Calculated properties

Crystal & Symmetry & Case & Method & Remark & Result \\
\hline
Ta$_{2}$Co & I4/mcm & substitutional Au on the Co site, 1 in 8 & LDA & - & density of states within about 0.4 eV of the Fermi level 0.919 states/eV per atom \\
Ti$_{4}$Ru$_{5}$Ge & P4/mmm & (101) surface, 9.0 Å film & HSE06 & - & work function 3.56 eV \\
CaCu$_{2}$As$_{2}$ & P4/nmm & - & SevenNet-0 (machine-learned potential) & - & elastic constant C44 9.20 GPa; Poisson's ratio (Hill average) 0.426; longitudinal speed of sound in a polycrystal 4.123 km/s; transverse speed of sound in a polycrystal 1.479 km/s; elastic Debye temperature 190.9 K \\
Sn$_{4}$PSe$_{3}$ & I4/mmm & - & PBEsol & without LO-TO splitting & highest zone-center phonon 217 cm-1 \\
ScHfCo$_{2}$ & P4/mmm & (110) surface, 6.6 Å film & HISS & doubtful: it includes the strain energy of another functional's geometry & surface energy 2.04 J/m2 \\
Cd$_{2}$Zn$_{2}$S$_{3}$Te & R3m & (11$\bar{2}$0) surface, 8.1 Å film & N12-SX & - & ionization potential 5.88 eV \\
SrFeN2 & - & (110) film, about 9 Å thick (on the ordered crystal's own axes) & PBEsol & - & lattice constant a 5.449 Å; lattice constant b 9.672 Å; mean distance to the nearest neighbour 1.924 Å; height between the outermost atoms 7.924 Å \\
WRh$_{3}$ & P6$_{3}$/mmc & substitutional Mg on the W site, 1 in 6 & HSE06 & - & substitution energy -0.43 eV \\
SrIn$_{2}$SnO$_{6}$ & R3 & substitutional Ga on the Sn site, 1 in 4 & PBEsol+D3(BJ) & - & net spin moment of the cell 0.999 μB; largest spin moment on one atom 0.160 μB \\
Rb$_{2}$AgNiF$_{6}$ & Fm$\bar{3}$m & (110) surface, 5.9 Å film & SevenNet-l3i5 (machine-learned potential) & - & surface energy 0.46 J/m2 \\
MnCo$_{4}$Pd & P2/m & (110) surface, 8.9 Å film & PBEsol & - & density of states within about 0.2 eV of the Fermi level 0.987 states/eV per atom; spin polarisation near the Fermi level -58.86 %; largest spin moment on one atom 3.759 μB \\
V$_{5}$Al & Cmmm & (100) surface, 8.6 Å film & MACE-MPA-0 (machine-learned potential) & - & surface energy 2.30 J/m2 \\